Calculated properties

DFT (PBEsol) gives the B1 Ni2 (001) surface [#62] (6.2 Å thick layer) a work function Φ of 4.94 eV.
DFT (PBEsol) gives the (100) surface of Cu8P [I4/mmm] (7.6 Å film) a work function Φ of 4.50 eV.
HSE06+D3(BJ) predicts that a 2D sheet of Ga1 Ni3 Te2 [#194] (2-layer stack) has a work function Φ of 4.51 eV.
SG4 predicts that the (010) surface of Li2TeS3 [P21/c] (11.3 Å film) has a work function Φ of 5.39 eV.
WC predicts that the Ni1 Pd1 Sn1 Ti1 (110) surface [#216] (8.8 Å thick layer) has a work function Φ of 4.21 eV.
DFT-LDA gives the Fe1 Ni4 Pd1 (110) surface [#12] (9.6 Å thick layer) a work function Φ of 4.65 eV.
HSE12s gives the Ba1 Ir1 (112̄0) surface [#194] (10.9 Å thick layer) a work function Φ of 2.29 eV.
HSE06 hybrid DFT gives the Pt1 Si2 Zr1 (001) surface [#63] (5.9 Å thick layer) a work function Φ of 4.24 eV.
HISS gives the (11-20) surface of Co4ZnGa3 [R-3m] (8.0 Å film) (remark: doubtful: the cells may be in different spin or electronic states, so their differences needn't come from the stated change) a work function Φ of 4.66 eV.
MS-B86bl predicts that the Pd1 Pt4 Ru1 (110) surface [#123] (7.7 Å thick layer) has a work function Φ of 5.33 eV.
DFT-LDA gives the In1 Pd2 Ti1 (101̄0) surface [#194] (7.6 Å thick layer) a work function Φ of 4.60 eV.
r2SCAN meta-GGA gives the (101) surface of LaNi4Si2 [I4/mcm] (5.1 Å film) a work function Φ of 3.39 eV.
DFT (PBEsol) predicts that the Au2 In6 Sn1 (101̄0) surface [#164] (16.1 Å thick layer) has a work function Φ of 4.17 eV.
HSE12 gives a (111) slab of Mn8 N1 (approximately 8 Å thick) (remark: doubtful: this k-mesh is coarse for a metal) a work function Φ of 4.32 eV.
r2SCAN+rVV10 gives the Nb1 Ni2 (001) surface [#139] (15.6 Å thick layer) a work function Φ of 5.19 eV.
HSE06 hybrid DFT gives a (110) slab of Au1 Cu1 Mg1 Y1 (thickness of about 7 Å, with substitution of the outermost Au by Pd) (remark: doubtful) a work function Φ of 3.23 eV.
vdW-DF-C09 predicts that the Cu3 Si2 (101̄1) surface [#166] (6.9 Å thick layer) has a work function Φ of 4.47 eV.
r2SCAN meta-GGA gives the Au1 Pd1 (100) surface [#51] (9.3 Å thick layer) a work function Φ of 5.28 eV.
DFT-LDA gives a (11-20) film of Ti2O3 (about 8 Å thick) a work function Φ of 4.15 eV.
DFT (PBEsol) predicts that the Bi2 Mg6 Rh1 (101̄0) surface [#189] (14.0 Å thick layer) has a work function Φ of 3.68 eV.
SCAN+rVV10 gives the Mg1 Pd2 Sc3 (110) surface [#123] (11.9 Å thick layer) a work function Φ of 3.76 eV.
HSE06 hybrid DFT predicts that the La3 N1 Se1 Te1 (110) surface [#11] (11.4 Å thick layer) has a work function Φ of 2.56 eV.
DFT (PBEsol) predicts that the Y1 Zr3 (0001) surface [#194] (7.8 Å thick layer) has a work function Φ of 4.03 eV.
BEEF-vdW predicts that the (101) surface of Ca2LaZn3 [P4/mmm] (10.3 Å film) has a work function Φ of 3.19 eV.